| crystal | symmetry | theory | remark | result |
|---|---|---|---|---|
| Al2AsSb | R3m, #160 | PBEsol | without LO-TO splitting | ω_max(Γ) 355 cm-1 |
| STe3Zn4 | Pmm2, #25 | PET-MAD-S 1.6 (machine-learned potential) | - | volume 26.1 Å³ per atom |
| CdP3SbSn2Zn | P1, #1 | r²SCAN | - | hole conductivity effective mass (directional harmonic mean) 0.130 m₀ |
| potassium indium silicide KInSi | P-6m2, #187 | r²SCAN | - | density ρ 3.196 g/cm3; nearest-neighbor distance averaged over all atoms 2.970 Å; cell length a 4.455 Å; c lattice constant 5.501 Å; mean In-site bond distance (CN = 3) 2.572 Å |